Computed values

With HSE06, we obtain for NaBa2AgBr6 (space group R3) a calculated band gap of 4.4 eV.
With PBE0, we obtain for ZnO (space group Pm-3n) a calculated band gap of 3.4 eV. As measured, ZnO (phase not stated) has a band gap of 3.2 eV (near room temperature).
Calculations on TlSeO3F (space group P2_1/m, monoclinic) with N12 yield a calculated band gap of 1.5 eV.
Calculations on hafnium triselenide (space group P2_1/m, monoclinic) (uniaxial [010] strain of +0.75%) with r2SCAN+D3(BJ) yield a calculated band gap of 0.6 eV. As measured, unstrained HfSe3 (ZrSe3 type, P21/m) has an optical gap of 1.02 eV (diffuse reflectance spectroscopy).
With HSE06, we obtain for Ca2MgPAs (space group Cmc21) a calculated band gap of 2.1 eV.
With rSCAN, we obtain for Cd2SPo (space group I-42d, tetragonal) a calculated band gap of 0.4 eV.
With HSE06, we obtain for Au3In (space group Pm-3m, cubic) a calculated band gap of 0.0 eV.
Calculations on CaCo2SiSb (space group Fmm2) with PBEsol+DMFT yield a calculated band gap of 0.0 eV.
With HSE06, we obtain for Ag2AuTlTiS4 (space group P-42m, tetragonal) a calculated band gap of 2.1 eV.
With HSE06, we obtain for BGa3Al4N8 (space group P3m1, trigonal) a calculated band gap of 4.4 eV.
Calculations on ScTlSnBr6 (space group P312, trigonal) with HSE06 yield a calculated band gap of 3.5 eV.
With r2SCAN, we obtain for Ni4Zn3Al (space group I4/mmm, tetragonal) (at 5 gigapascals) a calculated band gap of 0.0 eV.
With AM05, we obtain for LaZnGa2 (space group R-3m) (on the lattice of LaAuGa2) a calculated band gap of 0.0 eV.
With HSEsol+SOC, we obtain for SrCaZrPbO6 (space group R3, rhombohedral) a calculated band gap of 3.9 eV.
Calculations on Li2CrOCl5 (space group Cm, monoclinic) with rev-vdW-DF2+U yield a calculated band gap of 1.3 eV.
Calculations on W8Pd (space group I4/mmm, tetragonal) with WC yield a calculated band gap of 0.0 eV.